adsorbate-free Ru(0001), surface Ru atom (bonded to 9 Ru, and to C and S of the adsorbate; 0.2 Å above the adsorbate-free surface's top heavy atom) beside reacted thiophene (rearranged), 0.99 nm⁻² coverage
functional: r2SCAN on r2SCAN+rVV10 geometries
remark: other products may be lower
ground-state Bader charge of Ru: 0.19 e
Bader atomic charge q(Ru) in the core-hole final state, hole charge counted: -0.13 e